{"formula": "LiGaAlSbO6", "sg": "Pna21", "xc": "r²SCAN+rVV10", "computed minimum direct energy gap [eV]": 3.26}
{"formula": "Sc10Nb6C15", "sg": "Im-3m", "xc": "r2SCAN meta-GGA", "K0 [GPa]": 203}
{"formula": "ErY15Ni15ThO56", "sg": "R-3m", "xc": "r²SCAN+U", "remark": "4f levels left out", "computed Eg [eV]": 0.74}
{"formula": "titanium niobium nitride TiNb7N12", "sg": "Pm", "xc": "r2SCAN meta-GGA", "density [g/cm³]": 7.29, "energy relative to competing phases [meV/atom]": 48, "cohesive energy per atom [eV atom⁻¹]": 6.52, "density of states at the Fermi level [per eV per atom]": 0.20}
{"formula": "BaTi12Tc10Bi2 intermetallic", "sg": "P4/mmm", "xc": "r2SCAN meta-GGA", "surface energy of the most stable facet and termination [J/m²]": 0.58, "Φ (lowest-energy face, lowest-energy termination) [eV]": 4.11}
{"formula": "CsTa3Si6N12", "sg": "P-62m", "case": "compare: mixture", "xc": "RPBE", "RPBE equilibrium volume [Å³ per atom]": 13.69, "energy of formation E_f at the RPBE level [eV atom⁻¹]": -0.861, "largest magnetic moment on any atom in GGA-RPBE [μ_B]": 0.00}
{"formula": "stannite-type Cu2CdGeTe4", "experiment": "density = 6.05 g/cm³ (tetragonal)", "xc": "HSE06+D3", "computed minimum direct energy gap [eV]": 0.90, "computed band gap with SOC [eV]": 0.58, "density [g/cm³]": 6.24, "energy relative to competing phases [meV/atom]": -5}
{"formula": "MgAlSi10BO24", "sg": "P1", "xc": "r2SCAN meta-GGA", "V/N [Å³ per atom]": 20.6}
{"formula": "yttrium tungsten nitride Y2WN4", "sg": "Pnma", "case": "(010)-oriented surface", "xc": "r2SCAN meta-GGA", "VBM depth below vacuum [eV]": 3.43}
{"formula": "Mg2S2Br3", "sg": "P-1", "xc": "HSE06 hybrid DFT", "computed minimum direct energy gap [eV]": 3.18, "computed band gap with SOC [eV]": 3.10}
{"formula": "rubidium hafnium tantalum nitride RbHf4Ta2N9", "sg": "Cmmm", "xc": "r2SCAN meta-GGA", "magnetization M [μB/atom]": 0.00}
{"formula": "K4Na2LiAl3Ge2O12", "sg": "P1", "xc": "r2SCAN meta-GGA", "computed minimum direct energy gap [eV]": 3.76}
{"formula": "Hf4Sb2N3", "sg": "P-3m1", "case": "(0001) surface", "xc": "r2SCAN meta-GGA", "work function φ [eV]": 4.44}
{"formula": "NaAg7MnGa7O8S8", "sg": "P1", "xc": "r2SCAN meta-GGA", "remark": "the magnetic order is undecided", "magnetization M [μB/atom]": 0.12}
{"formula": "calcium yttrium oxide Ca3Y2O6", "sg": "P-3m1", "xc": "r2SCAN meta-GGA", "ΔEf [eV atom⁻¹]": -3.46}
{"formula": "Li3Ni2 intermetallic", "sg": "R-3m", "xc": "DFT (PBEsol)", "remark": "the magnetic order is undecided", "highest magnetic moment on any atom [μ_B]": 0.21, "magnetization [T]": 0.07, "Fermi-level spin polarization magnitude [%]": 14, "energy gain of the FM state over the most stable alternative spin configuration [meV per magnetic atom]": 0.0}
{"formula": "Ni4GeSi", "sg": "Pnma", "xc": "r2SCAN meta-GGA", "computed Eg [eV]": 0.00}
{"formula": "Ag23InBAs7S32", "sg": "P1", "xc": "r²SCANh", "density [g/cm³]": 4.84, "energy relative to competing phases [meV/atom]": 19}
{"formula": "Hf5MnGa3 intermetallic", "sg": "P63/mcm", "xc": "r2SCAN meta-GGA", "ΔEf [eV atom⁻¹]": -0.34}
{"formula": "ordered ZnTe0.5S0.5", "sg": "I-42d", "case": "phosphorus atom occupying a sulfur lattice site", "xc": "the study of a defect (r²SCAN, against HSE06's band edges)", "ΔHf of the defect at EF = E_VBM + Eg/2 in its most favorable growth limit [eV]": 0.07}
{"formula": "BaBeO2", "sg": "Cmce", "xc": "HSEsol", "magnetization M [μB/atom]": 0.00}
{"formula": "lithium calcium zirconium nitride Li2CaZr2N4", "sg": "R-3m", "xc": "r2SCAN meta-GGA", "computed Eg [eV]": 1.37}
{"formula": "NdCoSi2", "sg": "Cmcm", "xc": "r2SCAN meta-GGA", "ΔEf [eV atom⁻¹]": -0.71}
{"formula": "LiAgF4", "sg": "I4/mcm", "case": "(110) surface", "xc": "r2SCAN meta-GGA", "remark": "perhaps lowered by a distortion", "γ_surf [J/m²]": 0.26}